With RPBE, we obtain for W substituting for Hf in rock-salt HfN [Fm-3m] (25% W) a density of states within about 0.4 eV of the Fermi level of 0.384 states/eV per atom.
With DFT-PBEsol, we obtain for a Fe dopant on an Al site (FeAl) (next to 4 Al and 10 Li) in intermetallic Li5Al4 [P-3m1, No. 164] (site fraction 1/16) a density of states within about 0.4 eV of the Fermi level of 0.271 states/eV per atom, a spin polarisation near the Fermi level of -20.00 %, a net spin moment of the cell of 1.949 μB and a largest spin moment on one atom of 1.996 μB.
Calculations on a Zr dopant on a Ta site (ZrTa) in tantalum tin selenide (TaSnSe4) [P-3m1, No. 164] (site fraction 1/4) with DFT (LDA) yield a density of states within about 0.4 eV of the Fermi level of 0.299 states/eV per atom.
With DFT (r2SCAN), we obtain for intermetallic La2MgIn9 [P-3m1, No. 164] a density of states within about 0.4 eV of the Fermi level of 0.459 states/eV per atom, a highest zone-centre vibration of the computed cell of 154.0 cm⁻¹ and an energy of mixing from LaIn3 and MgIn3 in the Pm-3m structure of 30.59 meV/atom.
With DFT (LDA), we obtain for a neutral Co vacancy (next to 8 Co) in Co2Al [P-3m1] (36-atom cell) a density of states within about 0.4 eV of the Fermi level of 1.062 states/eV per atom, a spin polarisation near the Fermi level of -45.57 %, a net spin moment of the cell of 16.82 μB and a largest spin moment on one atom of 1.570 μB.
Calculations on barium tantalum oxide (BaTaO3) [Pm-3m, No. 221] with WC yield a density of states within about 0.4 eV of the Fermi level of 0.233 states/eV per atom.
With DFT-PBEsol, we obtain for a neutral C vacancy (VC) in Ti2CGe MAX phase [P63/mmc, No. 194] (supercell of 32 atoms) a density of states within about 0.4 eV of the Fermi level of 0.482 states/eV per atom.
With DFT (r2SCAN), we obtain for a Ti dopant on a Sc site (TiSc) in scandium sulfide (ScS) [R-3m, No. 166] (25% Ti doping, +3% biaxial strain in the (111) plane) a density of states within about 0.4 eV of the Fermi level of 0.558 states/eV per atom, a spin polarisation near the Fermi level of 15.68 %, a net spin moment of the cell of 1.787 μB and a largest spin moment on one atom of 1.496 μB.
With PBE+rVV10L, we obtain for Fe substituting for Co in hcp Co [P63/mmc] (under -3% of biaxial strain in the (0001) plane, 4.17% Fe) a density of states within about 0.4 eV of the Fermi level of 1.044 states/eV per atom, a spin polarisation near the Fermi level of -52.79 %, a net spin moment of the cell of 38.95 μB and a largest spin moment on one atom of 2.484 μB.
Calculations on neutral antisite Mo on the Ir sublattice (MoIr) in intermetallic Mo6IrPt [Pm-3, No. 200] (supercell of 32 atoms) with DFT-PBEsol yield a density of states within about 0.4 eV of the Fermi level of 0.999 states/eV per atom.
With optB88-vdW, we obtain for Ti2SiGe [Pm, No. 6] a density of states within about 0.4 eV of the Fermi level of 0.571 states/eV per atom.
With DFT (r2SCAN), we obtain for a neutral Si vacancy (VSi) in nickel silicide (NiSi) [Pmmn, No. 59] (supercell of 32 atoms) a density of states within about 0.4 eV of the Fermi level of 0.212 states/eV per atom.
Calculations on In2GaAs2Sb [P3m1, No. 156] with RPBE yield a density of states within about 0.4 eV of the Fermi level of 0.078 states/eV per atom.
With DFT (r2SCAN), we obtain for a neutral Be vacancy (site 3 of 3) in Be10HfZr [P6/mmm] (36-atom cell) a density of states within about 0.4 eV of the Fermi level of 0.273 states/eV per atom.
With DFT (LDA), we obtain for a Bi dopant on a Sn site (BiSn) (next to 4 Ge) in Sn2Ge5Si [R3m, No. 160] (25% Bi substitution) a density of states within about 0.4 eV of the Fermi level of 0.218 states/eV per atom.
With LAK, we obtain for GeSi4C4Sn [Cm, No. 8] (remark: doubtful) a density of states within about 0.4 eV of the Fermi level of 0.093 states/eV per atom.
With DFT-PBEsol, we obtain for LuTiB2O6 [R-3, No. 148] (remark: doubtful) a density of states within about 0.4 eV of the Fermi level of 0.335 states/eV per atom and a spin polarisation near the Fermi level of 99.10 %.
With DFT-PBE, we obtain for Ti8C2SeS [C222] a density of states within about 0.4 eV of the Fermi level of 0.805 states/eV per atom and an energy of mixing from Ti4CS and Ti4CSe in the I-4m2 structure of -1.656 meV/atom.
Calculations on lithium niobium osmium oxide (Li2NbOsO6) [R-3, No. 148] with DFT (LDA) yield a density of states within about 0.4 eV of the Fermi level of 0.519 states/eV per atom, a spin polarisation near the Fermi level of 0.61 % and a largest spin moment on one atom of 0.033 μB.
Calculations on a Zr dopant on a Nb site (ZrNb) in Nb2CN [R-3m, No. 166] (site fraction 1/14) with DFT (r2SCAN) yield a density of states within about 0.4 eV of the Fermi level of 0.306 states/eV per atom.
Calculations on Ga substituting for Ge (next to 3 C and 1 Ge) in Ge2SiC [Cm] (25% Ga) with r²SCAN+rVV10 yield a density of states within about 0.4 eV of the Fermi level of 0.117 states/eV per atom.
With LAK, we obtain for hafnium tantalum tungsten oxide (HfTa2WO8) [P-1, No. 2] a density of states within about 0.4 eV of the Fermi level of 0.450 states/eV per atom.
Calculations on an O dopant on a N site (ON) in titanium molybdenum nitride (TiMoN2) [P-3m1, No. 164] (site fraction 1/18) with DFT-PBEsol yield a density of states within about 0.4 eV of the Fermi level of 0.310 states/eV per atom.
With PW91, we obtain for 1T-PtTe2 (remark: doubtful) a density of states within about 0.4 eV of the Fermi level of 0.375 states/eV per atom.